Calculated properties

HSE06 on r²SCAN geometries predicts that an In atom (bonded to 4 O; 3.15 Å from the defect) at interstitial H (charge -1; as H on metal; nearest metals In at 1.8 Å, In at 1.8 Å, Ga at 2.7 Å, Ga at 3.1 Å and In at 3.2 Å) in amorphous InGaZnO₄ (remark: such values missed their lab check, which had only other elements; a learned potential made the glass; usually not the lowest form at this charge) has a ¹¹⁵In quadrupole coupling C_Q (eQV_zz/h) of -173 MHz.